Task: estimate the one-shot HSE06 on r2SCAN+rVV10 orbitals and geometries result for a free-standing (101) film of 6 cation layers cut from rutile (P42/mnm) TiO2 (2×1 cell, with 5 H2O taken up on each face per 50 Å² cell) (remark: not checked against measurements; some molecules are loosely bound and turn easily; sensitive to the arrangement of H).
Answer: change in ionisation energy from the bare film (from the bulk band edge, mean of both faces) -0.89 eV

Q: What does HISS give for a Si dangling bond (backed by two Si and one O) with added F near the interface of La-doped HfO2/SiO2 on Si(001) (at a depth of 0.5 Å in Si, measured from interface 1 between its upper (001) face and SiO2) (remark: one site in one model; the site was built around H, so may be tight; a lower structure may be missing; not checked against measurements)?
A: The binding energy (positive if bound) relative to a free F atom (charge 0 before and after) is 6.29 eV, the binding energy (positive if bound) relative to a free F atom (Fermi level at the VBM of Si) is 5.96 eV, the binding energy (positive if bound) relative to a free F atom (Fermi level at mid-gap of Si) is 6.29 eV and the binding energy (positive if bound) relative to a free F atom (Fermi level at the CBM of Si) is 6.29 eV.

Task: estimate the rev-vdW-DF2 result for the reaction Ru(EtCp)(dmpd)* → Ru(cyclo[C(CHCH3)CHCHCHCH])(dmpd)* + H* on Ru(0001) precovered with 1.3 (EtCp) per nm² (1.59 nm² cell, dmpd: 2,4-dimethylpentadienyl) (remark: this method missed its lab check on clean surfaces' barriers; any barrier to entering the layer is left out).
Answer: energy of the transition state relative to the gas-phase reactant -0.74 eV

Task: estimate the PBEsol ΔSCF on r2SCAN+rVV10 geometries result for a C atom (bonded to O and Mo; one of 6 alike) of intact adsorbed Mo(CO)6 on hydroxylated monoclinic ZrO2(-111), with 4.5 bridging OH per nm² (coverage 0.75 per nm²) (remark: not checked against measurements; less sure, as electrons probably drifted into a level that the hole pulls down).
Answer: core-level C 1s binding-energy shift (relative to C bonded to O and Mo in gaseous hexacarbonylmolybdenum) -0.67 eV

Task: estimate the LAK ΔSCF on r2SCAN geometries result for a Ga atom (neighbours O at 1.82, 1.83, 1.87 and 1.89 Å; nearest metal Zn at 2.93 Å) in In-Ga-Zn oxide (amorphous, 5:1:6 metal atomic ratio) (pristine, quenched model 1) (remark: not checked against measurements; a learned potential made the glass).
Answer: core-level Ga 2p binding-energy shift (relative to its element's mean in the defect-free film) 0.18 eV

Task: estimate the DD-RSH-CAM result for Mn on the Y site in cubic Y2O3 (8a site, CN = 6 (O), d_avg = 2.28 Å) (remark: this charge state isn't settled).
Answer: distance from the Mn atom to its nearest neighbour, O (charge -1) 2.30 Å, displacement of the Mn atom from the lattice site (charge -1) 0.00 Å, distance from the Mn atom to its nearest neighbour, O (charge -2) 2.21 Å and displacement of the Mn atom from the lattice site (charge -2) 0.24 Å

Task: estimate the scalar-relativistic MP2 result for the Cr + Ru system (two neutral atoms in free space) (lowest state found, impact parameter b = 0, vs. Ecm) (remark: not checked against measurements; less sure, as one determinant describes the pair poorly; far from CCSD(T), as second order isn't enough).
Answer: distance of closest approach (at 1 eV) 1.451 Å, distance of closest approach (at 3 eV) 1.418 Å and distance of closest approach (at 10 eV) 1.326 Å

Task: estimate the r2SCAN+rVV10 result for Si+Ce co-substituted ZrO2 with the tetragonal P42/nmc structure (cation-site fractions: 6.25% Si, 6.25% Ce) (unstressed, disorder represented by a single Zr28Si2Ce2O64 quasirandom cell) (remark: not checked against measurements; the tetragonal cell is distorted, and is tetragonal only on average; the cell is held, and may deform if free).
Answer: mean optical permittivity 5.09

Q: What does r2SCAN-D4//ωB97X-D3(BJ) give for the gas-phase dissociative electron attachment e⁻ + SnH2(tBu) → SnH(tBu)⁻ + H (remark: not checked against measurements)?
A: The thermochemical threshold energy at 0 K is 0.90 eV.

Q: What does r2SCAN+rVV10 give for a polar o-phase (Pca21) HfO2 (001) film with 6 layers of metal ions and vacuum on both sides (polar axis c, 1×2 cell, with 2 × (OH⁻ added on the positive face and H⁺ added on the negative face), doped with 1 Y for Hf and 1 interstitial H per 52 Å² cell, dopants in the middle layers) (remark: not checked against measurements; includes a lasting rearrangement of the host)?
A: The mean effective coordination number of Y is 7.6, the mean bond length of Y is 2.318 Å, the mean Bader charge of Y is 2.25 e, the shortest distance from Y to H is 3.08 Å and the mean change in the bond vectors far from the dopants is 0.13 Å.

Task: estimate the r2SCAN result for an In atom (with a share of the trapped electrons; neighbours O at 2.14, 2.18, 2.23 and 2.35 Å; nearest metal Ga at 2.70 Å; 3.79 Å from the defect) at an O vacancy holding one H (charge -1; as H on metal; the missing O was bonded to 1 In and 2 Ga; nearest metals Ga at 1.8 Å, In at 2.0 Å, Ga at 2.7 Å, Ga at 3.0 Å and Ga at 3.5 Å) in indium gallium oxide (amorphous, 3 In per 1 Ga) (remark: not checked against measurements; a learned potential made the glass; it may ionize in a larger cell; metals trap two of the electrons, and in HSE06 such forms are almost never as stable as charge +1; without the cell's charged background, about 0.2 eV higher per unit of positive charge; with the core hole its sign may differ).
Answer: initial-state In 1s binding-energy shift (relative to its element's mean in the defect-free film) 0.08 eV and initial-state In 1s binding-energy shift (relative to the same atom without the defect) 0.00 eV

Q: What does LAK on r2SCAN geometries give for an In atom (neighbours O at 2.04, 2.06, 2.07 and 2.07 Å; nearest metal Ga at 3.27 Å; 5.02 Å from the defect) at an O vacancy (charge +1; the missing O was bonded to 1 In, 1 Ga and 1 Zn; nearest metals Ga at 1.9 Å, Zn at 2.5 Å, In at 2.6 Å, In at 3.1 Å and Ga at 3.4 Å) in In-Ga-Zn oxide (amorphous, 3:2:1 metal atomic ratio) (remark: not checked against measurements; a learned potential made the glass; it may ionize in a larger cell; the isotropic part lacks core polarization; this form is never the stable one in HSE06)?
A: The isotropic ¹¹⁵In hyperfine coupling is 155 MHz, the principal ¹¹⁵In hyperfine value (smallest in size) is 151 MHz, the principal ¹¹⁵In hyperfine value (middle in size) is 151 MHz and the principal ¹¹⁵In hyperfine value (largest in size) is 162 MHz.